1. metastable Al-terminated θ-CuAl2(001)/N-terminated WC-type TaN(0001) coincidence interface with Cl substituting for Al, substituting at the Al site of greatest compression, areal density one solute per 1.08 nm², 3:15 cell matching, rotation angle 15°, TaN in-plane strains of 0.1% and -3.7%: DFT (r2SCAN) (remark: not checked against measurements; an idealized interface, with no sites tried inside the TaN; the clean interface may be only metastable; may depend strongly on the coverage; a lower structure may exist; the solute relaxes over 1 Å off that site) energy of the segregated solute minus that of the solute on a substitutional site in bulk CuAl2 0.56 eV
2. Ni substituting for Cu at the Σ5 (310)[001] symmetric tilt grain boundary in θ-CuAl2, one solute atom per 0.91 nm²: DFT (PBEsol) (remark: not checked against measurements) minimum segregation energy over all sites, relative to a substitutional site in bulk CuAl2 (negative if bound) -0.04 eV